Computed values

CHfN2Nb2 (P-3m1, trigonal), neutral Nb-on-Hf antisite (Nb_Hf), supercell of 24 atoms by WC → density of states N(E) averaged over approximately EF ± 0.4 eV 0.380 states/eV per atom
Ni4AgCuSn2 (P4/mmm) by DFT (PBE) → density of states N(E) averaged over approximately EF ± 0.4 eV 0.582 states/eV per atom